LDA gives neutral Hᵢ in ordered In₀.₄Al₀.₆P₀.₈Sb₀.₂ (space group Cm, #8) (supercell size: 30 atoms, reference: pure elements) (remark: doubtful: it includes the strain energy of another functional's geometry) an E_f of 1.44 eV. TM gives Cu substituting for Ga in Ba3Ga2Al3 (space group P63/mmc) (1 in 8) (remark: doubtful: it includes the strain energy of another functional's geometry) an energy of substitution of 1.15 eV. PBEsol gives the (11-20) surface of Co2PdNi4 (space group R3m) (5.0 Å film) a surface energy γ of 2.44 J/m^2. PBEsol gives neutral Arᵢ in Cu₃O₄Sr (space group P4/mmm, #123) (32 atoms per supercell) a density of states within about 0.4 eV of the Fermi energy of 0.382 states/eV per atom, a spin polarization P close to the Fermi level of 13.89 %, a cell spin magnetic moment of 2.82 μ_B and a max. atomic spin moment m_s of 0.399 μ_B. PET-OMAD-S+D3(BJ) (machine-learned potential) gives ordered CdTe₀.₁₂₅Se₀.₅S₀.₃₇₅ (space group P3m1, #156) a shear modulus (VRH average) of 13.90 GPa, an E_Hill of 38.58 GPa, an elastic constant C11 of 76.00 GPa, an elastic constant C12 of 51.17 GPa, an elastic constant C13 of 42.91 GPa and an elastic constant C33 of 88.57 GPa. PET-MAD-S 1.6 (machine-learned potential) predicts that InPS₂Se₂ (space group C2, #5) (remark: without LO-TO splitting) has a highest Γ-point phonon frequency of 526 cm-1. MS-B86bl predicts that Sc_Ta in Cr₂Ta (space group Fd-3m, #227) (1-in-8 replacement) has a density of states within about 0.4 eV of the Fermi energy of 0.822 states/eV per atom. PBEsol gives ordered Ba₀.₅Sr₀.₂₅Ca₀.₂₅Se (space group P2/m, #10) a Debye temperature derived from elastic moduli of 244.4 K. r2SCAN+D3(BJ)-ATM gives a (010)-oriented CLa₆O₅ surface (space group C2/m, #12) (10.9 Å slab) a work function Φ of 2.71 eV. PBEsol gives a neutral F vacancy (4-fold site) in K2NaCdF6 (space group I4/m) (30-atom cell, from the pure elements) an E_f of 0.51 eV. rev-vdW-DF2 gives Al₆Cu₃Sr₂ (space group P-62m, #189) (remark: doubtful) a density of states within about 0.4 eV of the Fermi energy of 0.424 states/eV per atom. r2SCAN predicts that BMg₃N₃ (space group P4/mmm, #123) has an electron effective mass m* of 0.30 m_e.